orthorhombic YHf₂VO₈ (I222); DFT-r2SCAN; formation energy -3.47 eV/atom